DFT results

* SnSiC2 (P-4m2), N substituting for C, 6.25% N: DFT-PBEsol theoretical widest gap near the Fermi level 0.779 eV, theoretical gap between filled and empty levels 0.000 eV